{"formula": "gaseous MoH⁺", "case": "quintet, cation of: molybdenum monohydride", "xc": "ωB97X-D3(BJ)", "vibrational zero-point energy [eV]": 0.123, "harmonic frequency ωe [cm⁻¹]": 1991}
{"formula": "the gas-phase dissociation CH3Br → CH3 + Br", "xc": "B2GP-PLYP-D3(BJ)//ωB97X-D3(BJ)", "remark": "not checked against measurements", "D_0 [eV]": 2.84}
{"formula": "the gas-phase reaction ReO3Me → ReO2Me + O", "xc": "PBE0-D3(BJ)", "remark": "not checked against measurements; a ground state's spin is unsure", "bond dissociation enthalpy (BDE) at 298 K [kJ/mol]": 633.2, "reaction entropy change at 298 K, 1 bar [J/(mol K)]": 155}
{"formula": "α-cristobalite SiO₂(101) with 4.9 single Si-OH groups per nm²", "case": "etch step (*O)3SiF + CH2F2(g) → (*O)2SiF2 + *OCH2F (CH2F2 breaking the Si-O back bond), 1.63 nm² supercell", "xc": "ωB97M-V//r2SCAN+rVV10 with a CCSD(T) cluster correction", "remark": "r2SCAN+rVV10 missed its lab check on barriers", "activation barrier relative to the adsorbed state [eV]": 2.91, "energy of the transition state relative to the isolated reactants [eV]": 2.53, "activation energy of the reverse reaction [eV]": 2.32}